Calculated properties

| Crystal | Space group | Case | Functional | Remark | Result |
|---|---|---|---|---|---|
| Sn3Ge8Si | P3m1, #156 | - | GFN1-xTB (tight binding) | - | single-crystal elastic constant C44 20.61 GPa; isotropic Poisson ratio (VRH) 0.333; empirical-model Hv 3.748 GPa; aggregate compressional wave velocity VP 4.383 km/s; shear sound speed (polycrystalline) 2.194 km/s; ΘD (elastic) 247.6 K |
| HfTiWN3 | I4mm, #107 | - | MACE-MPA-0 (machine-learned potential) | without LO-TO splitting | highest optical phonon frequency at Γ 599 cm⁻¹ |
| VPd2Cu | P4/mmm, #123 | - | GGA-PBEsol | - | DOS within ~0.2 eV of EF 0.844 states/eV per atom; mean Fermi speed 3.595 10⁵ m/s; Hill shear modulus 79.04 GPa; isotropic Young's modulus in the Voigt–Reuss–Hill (VRH) scheme 209.5 GPa; single-crystal elastic constant C11 317.0 GPa; single-crystal elastic constant C12 127.7 GPa |
| MgCdSe2 | R3m | -2.4% uniaxial strain along [0001] | r²SCAN | - | calculated band gap 1.91 eV |
| CdMg4S4Se | R3m, #160 | - | r²SCAN | - | volume per atom 23.9 A^3/atom |
| MgY3N | Pm-3m | - | GGA-PBEsol | - | B0 77 GPa |
| Ru5Ni | P4/mmm, #123 | - | HSE | - | DOS within ~0.2 eV of EF 0.827 states/eV per atom; Hill shear modulus 190.3 GPa; isotropic Young's modulus in the Voigt–Reuss–Hill (VRH) scheme 478.0 GPa; single-crystal elastic constant C11 616.6 GPa; single-crystal elastic constant C12 135.0 GPa; single-crystal elastic constant C13 244.5 GPa |
| InOCl | Pmmn, #59 | - | HSE06+D3(BJ) | - | volume per atom 18.9 A^3/atom |